Computed values

Q: What does GGA-PBEsol give for AuLuO2 [P63/mmc]?
A: The volume is 15 Å^3/atom.